Calculated properties

We ran DFT-r2SCAN on Ti6C5S (C2/m) (at 9 GPa) and found that its electronic density of states near the Fermi level (within about 0.4 eV) is 0.276 states/eV per atom.